formula; system; functional; remark; Hf 4f XPS peak shift on the binding-energy scale, measured from the mean position inside the defect-free monoclinic-phase HfO2 [eV]
(001)-oriented monoclinic HfO2 on amorphous SiO2; "Hf atom (bonded to 6 O at 2.04 to 2.17 Å; 2.1 Å from the defect's centre; 1.6 Å into the monoclinic HfO2 from the interface) at an O vacancy (charge +2; 3.4 Å into the monoclinic HfO2 from the interface) in a stack"; r2SCAN ΔSCF on HSE06 geometries; "atoms' shifts narrowly missed their lab check; one small model of the interface; atoms move off their sites; the defect has rebonded away from its first site; the frozen core made Hf's shifts 21% too large in test molecules"; 1.00